ωB97X-D3(BJ) predicts that gaseous AsF⁻ (doublet, anion of: arsenic monofluoride) has a As-F distance of 1.842 Å.

ωB97X-D3(BJ) gives gaseous AsF (name: arsenic monofluoride) a As-F distance of 1.744 Å.